DFT-PBEsol gives the point defect Se_Bi (site 2 of 2) in BaBiO3 (R3) (1 in 8) (remark: doubtful) a calculated max. energy gap near EF of 1.296 eV.

DFT-HSE06 predicts that the point defect Li_i^× in Y6ScGaN8 (P2/m) (32-atom cell) has a calculated max. energy gap near EF of 1.043 eV and a calculated energy separation between the highest filled and lowest empty states of 0.000 eV.

DFT-r2SCAN predicts that the (001) surface of Pb2SnS3 (Pmmn) (11.8 Å film) has a surface energy σ of 0.11 J m⁻².

DFT-r2SCAN gives Al2AsSb (P3m1) a volume per atom of 26.1 Å^3/atom.

DFT-r2SCAN predicts that Zr substituting for V in A15 V3Ir (Pm-3n) (1 in 24) has an energy of substitution of 0.87 eV.

r2SCAN+SOC predicts that the point defect Vac_Pd^× (site 3 of 5) in La3TiPd12 (P4/mmm) (32-atom cell, from the pure elements) (remark: doubtful: it includes the strain energy of another functional's geometry) has a defect formation enthalpy ΔHf of 1.39 eV.

DFT-PBEsol predicts that a (010) film of Hf4O (about 14 Å thick, with Ti for the outermost Hf) has an E_vac − EF of 3.41 eV.

MVS gives a neutral Al vacancy in In2Al2NP3 (Pmm2) (32-atom cell) (remark: doubtful: the moment doesn't fit the electron count, so bands are partly filled on this k-mesh) a net spin magnetisation per cell of 2.351 μ_B and a maximum atom-resolved spin moment of 0.330 μ_B.